Simulation summary

Compound & System & Functional & Remark & Smallest pseudocubic lattice constant [Å] & Second-longest pseudocubic lattice parameter [Å] & Longest pseudocubic lattice parameter [Å] \\
\hline
antipolar orthorhombic (Pbca) ZrO$_2$ doped with 6.25 cat.% Lu, charge-compensated by oxygen vacancies on 1.56% of the O sites & in-plane lattice fixed to the polar phase's (111) plane at -2% biaxial strain, most stable orientation of this phase, one Zr$_{30}$Lu$_2$O$_{63}$ special quasirandom structure & DFT (r2SCAN) & not checked against measurements & 5.022 & 5.090 & 5.237 \\